When Cd1 Pb1 Ti2 [Pmmm] (+1.5% biaxial (001) strain at constant perpendicular cell length) is calculated with PET-OMAD-S (machine-learned potential), the strain energy per atom is 5.447 meV atom⁻¹ and the mean in-plane stress (negative in compression) is 2.960 GPa.